crystal & system & functional & remark & ¹¹⁵In NMR quadrupolar coupling parameter C_Q [MHz] \\
\hline
a-InGaZnO$_{4}$ (low density, 5.24 g/cc) & In atom (bonded to 6 O; 2.73 Å from the defect) at interstitial H (charge -1; as a hydroxyl; nearest metals Zn at 2.7 Å, In at 2.7 Å, Ga at 3.0 Å, Ga at 3.1 Å and In at 3.2 Å) & HSE06 on r²SCAN geometries & such values missed their lab check, which had only other elements; a learned potential made the glass; metals trap two of the electrons, and in HSE06 such forms are almost never as stable as charge +1; includes a lasting rearrangement of the glass & 307 \\